[ωB97M-V//r²SCAN+rVV10] amorphous HfO2 surface bearing 6.7 OH groups per nm², reaction O-H* + benzaldehyde → O-(benzaldehyde·H)*, 1.19 nm² supercell (remark: r2SCAN+rVV10 missed its lab check on barriers; one patch of a glass that a learned potential made): activation barrier (from the adsorbed state) = 1.22 eV, transition-state energy (relative to the separated reactants) = -0.26 eV
[HSE06-D3(BJ)//r²SCAN+rVV10] amorphous Si3N4 with 4.3 NH2 and 4.3 NH per 100 Å² of surface, reaction C6H5S* + H* → PhSH at a full inhibitor layer of benzenethiol (bound by PhSH + NH2* → C6H5S* + NH3; 3.4 per nm²), 1.16 nm² supercell (remark: r2SCAN+rVV10 missed its lab check on layers' densities and losses; from a constrained structure, not a true saddle; its edge-sharing tetrahedra may be unusually reactive; one patch of a glass that a learned potential made; the slab has a lower form): activation barrier = 3.06 eV
[optB88-vdW//r²SCAN+rVV10] α-cristobalite SiO2(101) with 4.9 Cl per nm², reaction Mo(CO)6 → Mo(CO)5* + CO, 1.63 nm² cell (remark: r2SCAN+rVV10 missed its lab check on barriers): activation barrier (from the adsorbed state) = 1.45 eV, transition-state energy (relative to the separated reactants) = 0.85 eV
[HSE06-D3(BJ)//r²SCAN+rVV10] otherwise clean Si(001)-(2×1) surface, reaction SnCl3* → SnCl2* + Cl* (decomposition of an adsorbed fragment; the group's Cl moves to a surface Si atom that is three or more bonds from its site, and its Sn atom bonds to a surface Si atom that is three or more bonds from its site) at the two atoms of one dimer (Si-SnCl3 and Si-Cl), 2.36 nm² surface cell (remark: r2SCAN+rVV10 missed its lab check on barriers; a higher saddle may lie on the way; the saddle covers only a later part of the step; the surface rearranged as it relaxed): activation barrier (from the start of the path) = 0.11 eV, reverse barrier = -0.07 eV, overall barrier (largest rise from any state to a later one) = 0.20 eV
[ωB97M-V//r²SCAN+rVV10] amorphous Ta2O5 surface bearing 4.7 OH groups per nm², reaction MoF6 → MoF5* + F* (with one of the surface's O pulled off it and onto the Mo in the product's settled form), 1.27 nm² supercell (remark: r2SCAN+rVV10 missed its lab check on barriers; includes a surface proton's move; one patch of a glass that a learned potential made; the slab has a lower form): activation barrier (from the adsorbed state) = 0.54 eV
[rev-vdW-DF2//r²SCAN+rVV10] Si0.5Ge0.5(100)-2×1 capped with one F per dimer atom, etch step (*Si)GeF3 + *Si-F → *Si + *Si + GeF4(g) (GeF4 leaving, with a neighbour's F; once the site has reacted with 2 F2), initial bond lengths at one Ge site: Ge–F 1.70, 1.74, 1.75 Å, Ge–Si 2.38 Å, cell area 1.22 nm² (remark: r2SCAN+rVV10 missed its lab check on barriers; a higher saddle may lie on the way; a lower path may exist; one random arrangement of the alloy; other bonds change too; the saddle covers only a later part of the step): activation barrier = 2.26 eV, overall barrier (largest rise from any state to a later one, desorption included) = 2.26 eV
[HSE06-D3(BJ)//r²SCAN+rVV10] bare tetragonal SrTiO3(001), SrO-ended, etch step CH2F2(g) → CH2F (on 1 O and 1 Sr) + F (on 2 Sr) (CH2F2 breaking its C-F bond), 1.21 nm² cell (remark: not checked against measurements): activation barrier (from the adsorbed state) = 2.16 eV, transition-state energy (relative to the separated reactants) = 1.63 eV, reverse barrier = 3.96 eV
[rev-vdW-DF2//r²SCAN+rVV10] clean Ge(111)-2×2 adatom surface, reaction Ge2H6(g) → GeH3* + GeH3* (dissociative adsorption; GeH3 goes to the Ge adatom and GeH3 to the Ge rest atom) at an adatom and the nearest rest atom (bare Ge and bare Ge), 1.66 nm² surface cell (remark: r2SCAN+rVV10 missed its lab check on barriers): activation barrier (from the adsorbed state) = 0.86 eV, transition-state energy (relative to the separated reactants) = 0.50 eV, reverse barrier = 1.52 eV, overall barrier (largest rise from any state to a later one) = 0.86 eV
[rev-vdW-DF2//r²SCAN+rVV10] (2×1)-O/W(110) with 1/2 ML of O at 3-fold sites, reaction Hf(NMe2)4 → C8H23HfN4* + H* (by C-H scission, on the surface's metal atoms; Hf(NMe2)4 = tetrakis(dimethylamido)hafnium), 1.13 nm² supercell (remark: r2SCAN+rVV10 missed its lab check on barriers; the adsorbed molecule has a nearly broken bond): activation barrier (from the adsorbed state) = 0.56 eV
[RPBE//r²SCAN+rVV10] bare Mo(110), reaction Ru(tmm)(CO)3 → Ru(tmm)(CO)2* + CO* (Ru(tmm)(CO)3 = tricarbonyl(trimethylenemethane)ruthenium), 1.12 nm² cell (remark: r2SCAN+rVV10 missed its lab check on barriers; a lower path may exist; the adsorbed molecule has a nearly broken bond): activation barrier (from the adsorbed state) = 0.37 eV
[rev-vdW-DF2//r²SCAN+rVV10] hydroxylated m-ZrO2(-111) with 4.5 bridging OH groups per nm², reaction O-H* + (O)2Zr(C5H5)(NMe2)* → (O)3Zr(C5H5)* + HNMe2 (later ligand exchange; following O-H* + ZrCp(NMe2)3 → O-Zr(C5H5)(NMe2)2* + HNMe2 and then O-H* + O-Zr(C5H5)(NMe2)2* → (O)2Zr(C5H5)(NMe2)* + HNMe2; the grafted Zr is bonded to three O of the surface), 1.33 nm² surface cell (remark: r2SCAN+rVV10 missed its lab check on barriers): activation barrier = 1.03 eV, reverse barrier (from the adsorbed products) = 0.69 eV, overall barrier (largest rise from any state to a later one, desorption included) = 1.23 eV
[HSE06-D3(BJ)//r²SCAN+rVV10] amorphous Al2O3 surface bearing 7.2 OH groups per nm², reaction GeH4 → GeH3* + H*, 1.11 nm² supercell (remark: r2SCAN+rVV10 missed its lab check on barriers; includes a surface proton's move; one patch of a glass that a learned potential made; the slab has a lower form): activation barrier (from the adsorbed state) = 1.45 eV